First-principles data

Within TASK, nitrogen on the oxygen site with added hydrogen near the interface of a-Al₂O₃ on a-InGa₃Zn₂O₈ (0.2 Å into the amorphous InGa3Zn2O8 from interface 1) (remark: one site in one model; the glass itself may hold the carrier; the passivant doesn't stay bonded at the defect; includes a wider rearrangement of the stack; an unsure charge correction; its depth differs with its charge; the same calculation in HSE06 missed its lab check) is found to have an E(+6/+4) − EV, with EV of amorphous InGa₃Zn₂O₈ of 0.35 eV. Within HISS, N on O's site near the interface of amorphous HfO2 on amorphous InGa3Zn2O8 (2.3 Å into the amorphous InGa3Zn2O8 from interface 1, at a site bonded to 2 Ga + 1 In) (remark: one site in one model; a metastable level in HSE06; the glass itself may hold the carrier; includes a wider rearrangement of the stack; not converged with the cell's size; its depth differs with its charge; the same calculation in HSE06 missed its lab check) is found to have an E(+4/+3) − EV, with EV of amorphous InGa₃Zn₂O₈ of 2.96 eV.